| crystal | symmetry | case | theory | remark | work function [eV] |
|---|---|---|---|---|---|
| Mg3ZnIn2 | P4/mmm | (110) surface, 8.9 Å film | GGA-PBEsol | - | 3.93 |
| ordered Ba₀.₅Sr₀.₅MgBi₂ | I4mm, tetragonal | (1 0 0) face, 11.6 Å thick layer | HSE | doubtful | 3.67 |
| Ti₄Ir₃ | P1̄, triclinic | (0 0 1) face, 11.7 Å thick layer | HSE | - | 3.99 |
| NbSn₃S₈ | C2/m, monoclinic | two-dimensional crystal, number of layers: 1 | BEEF-vdW | doubtful | 5.94 |
| Fe₂Co₂Ge | - | film with its surfaces parallel to the (0001) planes, thickness: approx. 12 Å, indexing: ordered cell | GGA-PBEsol | - | 4.22 |
| LaPd4Sn2 | P42/mnm | (001) surface, 4.2 Å film | GGA-PBEsol | - | 4.10 |
| SrRh₂Zn | - | film with its surfaces parallel to the (112̄0) planes, approximately 11 Å thick, indexed in the ordered unit cell, with Ru on the outermost Rh sites | GGA-PBEsol | - | 3.95 |
| NbNi₂Sn | - | film with its surfaces parallel to the (110) planes, with a thickness of about 11 Å | BEEF-vdW | - | 4.72 |